Calculated properties

With r2SCAN+rVV10//rev-vdW-DF2, we obtain for the reaction Ni(acac)2(g) + CH3CH(CH3)OH(g) → Ni(s) + 2 Hacac(g) + CH3C(CH3)O(g) (Hacac: acetylacetone (enol), acac: acetylacetonate) (remark: this method missed its lab check, putting depositions too far uphill) an electronic contribution to the reaction energy of 0.49 eV, a Gibbs reaction energy at 200 °C, all gases at 1 bar each of -0.61 eV, a Gibbs reaction energy at 300 °C, all gases at 1 bar each of -0.81 eV and a Gibbs reaction energy at 400 °C, all gases at 1 bar each of -1.01 eV.
Calculations on the reaction Co(CO)3(NO)(g) + 2 SiH3N(CH3)2(g) → CoSi2(s) + HN(CH3)2(g) + HCN(g) + 4 CO(g) + 7/2 H2(g) + NH3(g) with optB88-vdW//rev-vdW-DF2 (remark: this method missed its lab check, putting depositions too far uphill) yield an electronic contribution to the reaction energy of 2.64 eV, a Gibbs reaction energy at 200 °C, all gases at 1 bar each of -2.52 eV, a Gibbs reaction energy at 300 °C, all gases at 1 bar each of -3.47 eV and a Gibbs reaction energy at 400 °C, all gases at 1 bar each of -4.43 eV.
With r2SCAN+rVV10//rev-vdW-DF2, we obtain for the reaction Ir(hfac)(CO)2(g) + 5 HCOOH(g) → Ir(s) + 2 CO2(g) + 10 CO(g) + 5/2 H2(g) + 6 HF(g) (hfac: hexafluoroacetylacetonate) (remark: this method missed its lab check, putting depositions too far uphill) an electronic contribution to the reaction energy of 8.57 eV, a Gibbs reaction energy at 200 °C, all gases at 1 bar each of -2.92 eV, a Gibbs reaction energy at 300 °C, all gases at 1 bar each of -5.02 eV and a Gibbs reaction energy at 400 °C, all gases at 1 bar each of -7.12 eV.
Calculations on the reaction W((CH3)3CN)2(N(CH3)2)2(g) + CH3CH2OH(g) → W(s) + 2 CH3NCH2(g) + CH3CHO(g) + 2 CH3CN(g) + 4 CH4(g) with RPBE//rev-vdW-DF2 (remark: this method missed its lab check, putting depositions too far uphill) yield an electronic contribution to the reaction energy of 1.78 eV, a Gibbs reaction energy at 200 °C, all gases at 1 bar each of -4.03 eV, a Gibbs reaction energy at 300 °C, all gases at 1 bar each of -5.09 eV and a Gibbs reaction energy at 400 °C, all gases at 1 bar each of -6.14 eV.
Calculations on the reaction Ti(C6H6)2(g) + 2 SiH2I2(g) → TiSi2(s) + C6H6(g) + 3 C2H2(g) + 2 H2(g) + 4 I(g) with r2SCAN+rVV10//rev-vdW-DF2 (remark: this method missed its lab check, putting depositions too far uphill) yield an electronic contribution to the reaction energy of 12.83 eV, a Gibbs reaction energy at 200 °C, all gases at 1 bar each of 8.33 eV, a Gibbs reaction energy at 300 °C, all gases at 1 bar each of 7.45 eV and a Gibbs reaction energy at 400 °C, all gases at 1 bar each of 6.57 eV.
Calculations on the formation of solid HfSi from HfF$_{4}$(g), 3 SiCl$_{4}$(g) and 6 H$_{2}$(g) with release of 2 SiF$_{2}$(g) and 12 HCl(g) with r2SCAN+rVV10//rev-vdW-DF2 (remark: this method missed its lab check, putting depositions too far uphill) yield an electronic contribution to the reaction energy of 12.92 eV, a Gibbs reaction energy at 200 °C, all gases at 1 bar each of 9.64 eV, a Gibbs reaction energy at 300 °C, all gases at 1 bar each of 8.96 eV and a Gibbs reaction energy at 400 °C, all gases at 1 bar each of 8.29 eV.
Calculations on the reaction Cu(acac)2(g) + 15 H2O2(g) → Cu(s) + 2 CH2CO(g) + 6 CO2(g) + 20 H2O(g) (acac: acetylacetonate) with optB88-vdW//rev-vdW-DF2 (remark: this method missed its lab check, putting depositions too far uphill) yield an electronic contribution to the reaction energy of -43.66 eV, a Gibbs reaction energy at 200 °C, all gases at 1 bar each of -52.26 eV, a Gibbs reaction energy at 300 °C, all gases at 1 bar each of -53.93 eV and a Gibbs reaction energy at 400 °C, all gases at 1 bar each of -55.56 eV.
With optB88-vdW//rev-vdW-DF2, we obtain for the reaction Ru(EtCp)(dmpd)(g) + 13/3 HCHO(g) → Ru(s) + 7 C2H2(g) + 13/3 CO(g) + 22/3 H2(g) (dmpd: 2,4-dimethylpentadienyl) (remark: this method missed its lab check, putting depositions too far uphill) an electronic contribution to the reaction energy of 18.52 eV, a Gibbs reaction energy at 200 °C, all gases at 1 bar each of 7.20 eV, a Gibbs reaction energy at 300 °C, all gases at 1 bar each of 5.26 eV and a Gibbs reaction energy at 400 °C, all gases at 1 bar each of 3.29 eV.
Calculations on the reaction MoO2(acac)2(g) + 6 SiH4(g) → Mo(s) + 2 CH2CCHCCH(g) + 6 SiO(g) + 15 H2(g) (acac: acetylacetonate) with RPBE//rev-vdW-DF2 (remark: this method missed its lab check, putting depositions too far uphill) yield an electronic contribution to the reaction energy of 15.17 eV, a Gibbs reaction energy at 200 °C, all gases at 1 bar each of 3.15 eV, a Gibbs reaction energy at 300 °C, all gases at 1 bar each of 0.97 eV and a Gibbs reaction energy at 400 °C, all gases at 1 bar each of -1.23 eV.
Calculations on the reaction Ni(iPr-dad)2(g) + 3/4 [AlH(CH3)2]2(g) → NiAl(s) + 1/2 Al(CH3)3(g) + 4 CH3CH(CH3)NCH2(g) + 1/2 CH3CCH(g) (iPr-dad: 1,4-diisopropyl-1,4-diazabutadiene) with r2SCAN+rVV10//rev-vdW-DF2 (remark: this method missed its lab check, putting depositions too far uphill) yield an electronic contribution to the reaction energy of 1.74 eV, a Gibbs reaction energy at 200 °C, all gases at 1 bar each of -1.17 eV, a Gibbs reaction energy at 300 °C, all gases at 1 bar each of -1.75 eV and a Gibbs reaction energy at 400 °C, all gases at 1 bar each of -2.32 eV.
Calculations on the reaction Ru(C6H6)(chd)(g) + Al(CH3)3(g) → RuAl(s) + 37/18 C6H6(g) + 8/3 CH4(g) (chd: 1,3-cyclohexadiene) with optB88-vdW//rev-vdW-DF2 (remark: this method missed its lab check, putting depositions too far uphill) yield an electronic contribution to the reaction energy of -3.95 eV, a Gibbs reaction energy at 200 °C, all gases at 1 bar each of -5.39 eV, a Gibbs reaction energy at 300 °C, all gases at 1 bar each of -5.68 eV and a Gibbs reaction energy at 400 °C, all gases at 1 bar each of -5.97 eV.
Calculations on the reaction Ni(EtCp)2(g) + 2/3 Si3H8(g) → NiSi2(s) + 2 cyclo[C(CHCH3)CHCHCHCH](g) + 11/3 H2(g) with r2SCAN+rVV10//rev-vdW-DF2 (remark: this method missed its lab check, putting depositions too far uphill) yield an electronic contribution to the reaction energy of 0.51 eV, a Gibbs reaction energy at 200 °C, all gases at 1 bar each of -2.16 eV, a Gibbs reaction energy at 300 °C, all gases at 1 bar each of -2.63 eV and a Gibbs reaction energy at 400 °C, all gases at 1 bar each of -3.10 eV.